First-principles data

| Compound | Symmetry | Theory | Result |
|---|---|---|---|
| SiC: 4H-SiC with 4 C and 1 H added, structure 6e0325 | - | r²SCAN | energy from the start -7.26 eV |
| monoclinic CsAs₄O₆F | #5 | HSE06+D3 | formation energy -1.31 eV/atom |
| monoclinic TiOF₂ | #5 | r²SCAN+rVV10 | magnetic moment 0.00 μB/atom |
| tetragonal TlF | #129 | HSE06 | calculated least direct gap 3.85 eV |